HoCuPb (space group P63mc)
functional: DFT (r2SCAN)
second-order elastic constant C11: 153 GPa
second-order elastic constant C12: 62.6 GPa
second-order elastic constant C13: 41.4 GPa
second-order elastic constant C33: 125 GPa
second-order elastic constant C44: 62.2 GPa

Zn6Hf5Sc (space group Immm, No. 71)
functional: DFT (r2SCAN)
⟨ε2^inter⟩ (800–2500 nm): 26

La4SiTeS2 (space group P2/m, No. 10)
functional: r2SCAN+rVV10
average Bader volume of La: 23.5 Å^3
average Bader volume of Si: 36.0 Å^3
average Bader volume of Te: 39.6 Å^3
average Bader volume of S: 29.9 Å^3

Ir6ZrMg5 (space group Cmmm, No. 65)
functional: DFT (r2SCAN)
reflectance at 450 nm: 50 %
reflectance at 550 nm: 53 %
reflectance at 633 nm: 53 %
reflectance at 650 nm: 52 %